Simulation summary

Formula, Space group, Theory, Result
potassium hexafluorobromate, R-3m, r²SCAN, quadrupole coupling size (Br) 10.7 MHz; highest NQR line (Br) 5.36 MHz; field gradient Vzz (F) 20.1 ×10²¹ V/m²; field gradient's asymmetry (F) 0.08
BiHfTaO6, P-31c, HSE, computed band gap 3.5 eV
Cr2Rh3Pt3, Pmmm, r²SCAN, "sizes of spin moments (with spin-orbit coupling, Cr) 3.01 μB"
SrIr₃Ge₂, P6/mmm, r²SCAN, elastic constant (C11) 282 GPa; elastic constant (C12) 83.8 GPa; elastic constant (C13) 127 GPa; elastic constant (C33) 355 GPa; elastic constant (C44) 90.4 GPa